- SnSi<sub>4</sub>Ge<sub>5</sub> (Cm), B-on-Si substitution (B<sub>Si</sub>) (site 3 of 4), site fraction 1/12: MACE-MPA-0 (machine-learned potential) substitution energy E<sub>sub</sub> 1.08 eV
- SnSi<sub>4</sub>C<sub>5</sub> (R3m), N-on-C substitution (N<sub>C</sub>) (site 4 of 5), site fraction 1/15: PBEsol substitution energy E<sub>sub</sub> -0.36 eV
- InGa<sub>2</sub>N<sub>3</sub> (P6<sub>3</sub>mc), Fe-on-Ga substitution (Fe<sub>Ga</sub>) (site 1 of 2), site fraction 1/12: AM05 (remark: doubtful: it includes the strain energy of another functional's geometry) substitution energy E<sub>sub</sub> 2.23 eV
- SnGeSeTe (R3m), I-on-Te substitution (I<sub>Te</sub>), site fraction 1/7: SevenNet-l3i5 (machine-learned potential) substitution energy E<sub>sub</sub> -0.03 eV
- Ga<sub>2</sub>Al<sub>4</sub>PAs<sub>5</sub> (P3m1), Si-on-As substitution (Si<sub>As</sub>) (site 5 of 5), site fraction 1/15: PBEsol (remark: doubtful: it includes the strain energy of another functional's geometry) substitution energy E<sub>sub</sub> 2.03 eV
- anatase TiO2 (I41/amd), Ga substituting for Ti, 1 in 10: PET-OMat-S (machine-learned potential) substitution energy E<sub>sub</sub> 5.08 eV
- Sc2AlN3 (P-3m1), C substituting for N (next to 3 Al and 3 Sc), 1 in 12: PBE (remark: doubtful: it includes the strain energy of another functional's geometry) substitution energy E<sub>sub</sub> 3.77 eV
- GaP (R-3m), Si-on-P substitution (Si<sub>P</sub>), +0.75% biaxial strain in the (0001) plane, 1/14 doping: PBE+D3 (remark: doubtful: it includes the strain energy of another functional's geometry) substitution energy E<sub>sub</sub> 1.23 eV
- alpha-Si<sub>3</sub>N<sub>4</sub>, Bi-on-Si substitution (Bi<sub>Si</sub>) (site 2 of 2), site fraction 1/12: LDA (remark: doubtful: it includes the strain energy of another functional's geometry) substitution energy E<sub>sub</sub> 8.60 eV
- A15 Cr<sub>3</sub>Si, Ga-on-Si substitution (Ga<sub>Si</sub>), site fraction 1/8: vdW-DF-cx (remark: doubtful: it includes the strain energy of another functional's geometry) substitution energy E<sub>sub</sub> 1.32 eV
- galena (PbS) (Fm-3m), As substituting for S, 1 in 16: PBEsol substitution energy E<sub>sub</sub> 1.64 eV
- InPS<sub>4</sub> (I-4), Si-on-P substitution (Si<sub>P</sub>), site fraction 1/5: LDA substitution energy E<sub>sub</sub> 0.01 eV